Simulation summary

Boltzmann equation in r²SCAN+rVV10 predicts that PtTh6C4 in C2/m, #12 (temperature: 300) (remark: without scattering by electrons; metallic, and in good metals electrons carry most of the heat; the lattice part leaves out scattering by electrons, so may be too high) has a mean phonon thermal conductivity κ_ph at 300 K calculated using r2SCAN with van der Waals corrections of 1.4 W m-1 K-1, a 300 K lattice thermal conductivity (LTC) in the lowest-κ direction from r2SCAN Boltzmann transport calculations of 1.16 W m-1 K-1 and a κ_L,max/κ_L,min at 300 K (r2SCAN, BTE) of 1.33.
Boltzmann equation in r²SCAN+rVV10 predicts that In3CuP2Se2 in P-4m2, #115 (temperature: 300) has a mean phonon thermal conductivity κ_ph at 300 K calculated using r2SCAN with van der Waals corrections of 10.17 W m-1 K-1, a 300 K lattice thermal conductivity (LTC) in the lowest-κ direction from r2SCAN Boltzmann transport calculations of 7.77 W m-1 K-1, a κ_L,max/κ_L,min at 300 K (r2SCAN, BTE) of 1.47, an average phonon broadening relative to mode frequency at 300 K from the BTE with the r2SCAN functional of 2.17 % and a Wigner coherence term as a fraction of the total lattice thermal conductivity at 300 K (r2SCAN, Boltzmann transport) of 0.76 %.
Boltzmann equation in r²SCAN+rVV10 predicts that BiAlCdTe in Pmn21, #31 (temperature: 300) has a mean phonon thermal conductivity κ_ph at 300 K calculated using r2SCAN with van der Waals corrections of 4.32 W m-1 K-1, a 300 K lattice thermal conductivity (LTC) in the lowest-κ direction from r2SCAN Boltzmann transport calculations of 3.49 W m-1 K-1, a κ_L,max/κ_L,min at 300 K (r2SCAN, BTE) of 1.56, an average phonon broadening relative to mode frequency at 300 K from the BTE with the r2SCAN functional of 1.20 % and a Wigner coherence term as a fraction of the total lattice thermal conductivity at 300 K (r2SCAN, Boltzmann transport) of 0.95 %.